Si0.5Ge0.5(100)-p(2×2) (clean, asymmetric-dimer model), surface Ge atom (bonded to Si and 2 Ge, and to Mo of the adsorbate; 0.5 Å below the adsorbate-free surface's top heavy atom) beside intact adsorbed MoO2Cl2, coverage 0.82 per nm² by r2SCAN+rVV10 (remark: one random arrangement of the alloy; at best metastable, as a reacted form is lower) => d(Ge–Si) 2.40 Å, smallest bonded Ge–Ge distance 2.46 Å, longest Ge–Ge bond length 2.48 Å, d(Ge–Mo_ads) 2.73 Å